Calculated properties

Calculations on holes in CuBSeS in Cc with r2SCAN + SOC yield a thermopower S with 1e+18 carriers/cm³ at 600 K of 574 μV K⁻¹, a thermopower S with 1e+19 carriers/cm³ at 600 K of 378 μV K⁻¹, a thermopower S with 1e+20 carriers/cm³ at 600 K of 204 μV K⁻¹ and a thermopower S with 1e+21 carriers/cm³ at 600 K of 102 μV K⁻¹.

Calculations on p-type conduction in yttrium fluoride (YF3) in Cmcm, No. 63 with r2SCAN + SOC yield a thermopower S with 1e+18 carriers/cm³ at 600 K of 873 μV K⁻¹, a thermopower S with 1e+19 carriers/cm³ at 600 K of 675 μV K⁻¹, a thermopower S with 1e+20 carriers/cm³ at 600 K of 477 μV K⁻¹ and a thermopower S with 1e+21 carriers/cm³ at 600 K of 282 μV K⁻¹.